r2SCAN gives CaTaSiO₄N (C2/c) an E_form of -2.7 eV atom⁻¹.